DFT results

| compound | space group | system | functional | theoretical band-gap energy [eV] | observed |
|---|---|---|---|---|---|
| NiPd (001) | C2/m | 17.3 Å slab | WC | 0.00 | - |
| CuMg5 | - | (10-10) surface slab, t_film ≈ 9 Å, surface ∥ parent {11-20}_hex, Zn replacing the outermost Mg | GGA-PBEsol | 0.00 | - |
| Al2Se3 (110) | Imm2 | 14.5 Å slab | GGA-PBEsol | 2.05 | bulk Al2Se3 (defect wurtzite, P63mc): band gap = 3.1 eV (300 K) |
| LaYAgAl | F-43m | (110) surface, 10.4 Å film | r²SCAN+rVV10 | 0.00 | - |